{"compound": "CaCo4As12", "space_group": "Im-3, cubic", "method": "r2SCAN", "average volume per atom [A^3/atom]": 17}
{"compound": "silver jarosite (AgFe3(SO4)2(OH)6)", "method": "r2SCAN+U", "spacing between the uppermost valence band and the next one of like spin [eV]": 0.00}
{"compound": "Zr2InS", "space_group": "R3m, rhombohedral", "method": "r2SCAN", "absorption cross section per unit volume of a small sphere in water from 400 to 700 nm [μm²/μm³]": 14, "absorption cross section per unit volume of a small sphere in water from 700 to 1350 nm [μm²/μm³]": 4.5}
{"compound": "Ba2CaCuGa2F14", "space_group": "C2/c", "method": "r2SCAN", "E_form [eV/atom]": -3.4}
{"compound": "CaSc2Te4", "space_group": "P2/m, monoclinic", "method": "r2SCAN shifted to the HSE06 gap + spin-orbit coupling", "computed absorption edge offset above Eg [eV]": 0.94, "threshold energy for direct absorption of 10 per micrometer [eV]": 2.00, "optical absorption coefficient for vertical transitions at a wavelength of 589 nm [per μm]": 14, "ideal solar cell efficiency for a 0.5 μm thick absorber with direct absorption only [%]": 9.3}
{"compound": "P2Te", "space_group": "C2/m", "method": "r2SCAN+rVV10", "(ρλ)_max (worst transport axis) [×10⁻¹⁶ Ω m²]": 66.7}
{"compound": "Sr2Cu2CoO7", "space_group": "P1, triclinic", "method": "r2SCAN+U", "average volume per atom [A^3/atom]": 13}
{"compound": "NaCmTiO4", "space_group": "P4/nmm, tetragonal", "method": "r2SCAN", "shortest Ti–O bond length [Å]": 1.75, "shortest Na–O bond length [Å]": 2.28, "nearest-neighbour distance d(Cm–O) [Å]": 2.30}
{"compound": "ZnPuCl6", "space_group": "P-31m, trigonal", "method": "r2SCAN+rVV10", "magnetic moment [μB per atom]": 0.5}
{"compound": "(C4N2S6F4)(AsF6)2", "space_group": "P-1, triclinic", "method": "HSE06", "computed smallest direct gap [eV]": 1.23, "computed fundamental gap including spin–orbit effects [eV]": 1.23}
{"compound": "Li3Sc2NpSe6", "space_group": "C2/m", "method": "r2SCAN", "spacing between the uppermost valence band and the next one of like spin [eV]": 0.03}
{"compound": "YNi4B", "space_group": "P6/mmm, hexagonal", "method": "r2SCAN", "reflectivity (450 nm) [%]": 58, "reflectivity (550 nm) [%]": 62, "reflectivity (633 nm) [%]": 63, "reflectivity (650 nm) [%]": 63}
{"compound": "VNi2Ir2", "space_group": "C2/m, monoclinic", "method": "r2SCAN", "reflectivity (450 nm) [%]": 71, "reflectivity (550 nm) [%]": 67, "reflectivity (633 nm) [%]": 65, "reflectivity (650 nm) [%]": 65}
{"compound": "K2PbGeCl6", "space_group": "R3", "method": "r2SCAN+rVV10", "shortest Ge–Cl bond length [Å]": 2.47, "shortest Pb–Cl bond length [Å]": 2.73, "shortest K–Cl bond length [Å]": 3.08}
{"compound": "BaAuAl2Sn", "space_group": "I4mm, tetragonal", "method": "r2SCAN", "mean Ba Bader volume [Å^3]": 26.4, "mean Au Bader volume [Å^3]": 35.9, "mean Al Bader volume [Å^3]": 12.9, "mean Sn Bader volume [Å^3]": 34.4}
{"compound": "CaPd2Sn3", "space_group": "C2/m, monoclinic", "method": "r2SCAN", "average partial charge on calcium by Bader partitioning [e]": 1.44, "average partial charge on palladium by Bader partitioning [e]": -0.89, "average partial charge on tin by Bader partitioning [e]": 0.11}
{"compound": "La2AgIn7", "space_group": "P4mm, tetragonal", "method": "r2SCAN", "5s-projected electron count per In site in the occupied bands": 1.1, "occupied In 5s band center relative to the Fermi level [eV]": -6.09, "5p-projected electron count per In site in the occupied bands": 2.1, "occupied In 5p band center relative to the Fermi level [eV]": -3.30}
{"compound": "Pd3Au2Al2", "space_group": "C2/m", "method": "r2SCAN", "absorption cross section per unit volume of a small sphere in water from 400 to 700 nm [μm²/μm³]": 23, "absorption cross section per unit volume of a small sphere in water from 700 to 1350 nm [μm²/μm³]": 4.9}
{"compound": "ordered ZnSe0.5S0.5", "space_group": "R3m, rhombohedral", "method": "r2SCAN + spin-orbit coupling", "valence-band ΔSO [eV]": 0.27, "spin-splitting energy ΔE (VB) [meV]": 0.00, "conduction-band spin splitting Δc [meV]": 0.00}
{"compound": "rubidium silver bismuth chloride", "space_group": "I4/m, tetragonal", "method": "HSE06", "computed band gap Eg [eV]": 3.2}
{"compound": "FrEuBr3", "space_group": "Cmcm, orthorhombic", "method": "r2SCAN+rVV10", "average electron effective mass [m_0]": 0.68}
{"compound": "TiFe4Sn", "space_group": "F-43m", "method": "r2SCAN", "average volume per atom [A^3/atom]": 14}
{"compound": "La4Sb3O4", "space_group": "Amm2, orthorhombic", "method": "r2SCAN", "bare plasma frequency ωpl [eV]": 2.71, "root-mean-square Fermi velocity [×10⁵ m/s]": 7.17, "resistivity–mean free path product (ρλ) [×10⁻¹⁶ Ω m²]": 50.4, "min. plasma freq. [eV]": 0.32, "Drude plasma energy (maximum over directions) [eV]": 3.53, "ρλ product along the best axis [×10⁻¹⁶ Ω m²]": 29.8}
{"compound": "Tl5BrF4", "space_group": "C2/m", "method": "HSE06", "computed smallest direct gap [eV]": 2.71, "computed fundamental gap including spin–orbit effects [eV]": 2.27, "computed smallest same-k valence-to-conduction gap with SOC [eV]": 2.53}
{"compound": "YIn8", "space_group": "I4/mmm, tetragonal", "method": "r2SCAN", "E_form [eV/atom]": -0.2}
{"compound": "LaCoPdAs2", "space_group": "P4/nmm", "method": "r2SCAN", "occupied Pd 4d band center relative to the Fermi level [eV]": -3.12, "4s-projected electron count per As site in the occupied bands": 1.5, "occupied As 4s band center relative to the Fermi level [eV]": -11.55, "4p-projected electron count per As site in the occupied bands": 3.6, "occupied As 4p band center relative to the Fermi level [eV]": -3.83}
{"compound": "Ag6Te2Se", "space_group": "C2/m, monoclinic", "method": "r2SCAN", "DOS at EF [per eV per atom]": 0.008}
{"compound": "CaCu4Ge2", "space_group": "R-3m", "method": "r2SCAN", "average partial charge on calcium by Bader partitioning [e]": 1.40, "average partial charge on copper by Bader partitioning [e]": -0.05, "average partial charge on germanium by Bader partitioning [e]": -0.61}
{"compound": "V4SnC2S", "space_group": "P-6m2", "method": "r2SCAN", "bulk modulus B [GPa]": 163}
{"compound": "LaPt3Sn", "space_group": "P4mm, tetragonal", "method": "r2SCAN", "G [GPa]": 46.6, "E-modulus [GPa]": 123, "Poisson ratio (ν)": 0.32, "calculated density [g/cm³]": 13.1, "hydrostatic bulk modulus [GPa]": 117, "universal anisotropic index": 0.03}
{"compound": "Fr2Sr2BiSb", "space_group": "P4mm, tetragonal", "method": "r2SCAN+rVV10", "hull distance [meV/atom]": 1, "calculated density [g/cm³]": 5.38, "SOC-corrected formation energy [eV/atom]": -0.923}
{"compound": "ordered Mg0.5Cd0.5S", "space_group": "P1, triclinic", "method": "r2SCAN", "bulk/shear modulus ratio": 3.05, "longitudinal acoustic velocity [km/s]": 4.81, "S-wave velocity VS [km/s]": 2.30, "average elastic wave velocity vm [km/s]": 2.58, "ΘD [K]": 269, "minimum phonon thermal conductivity [W/(m K)]": 0.64}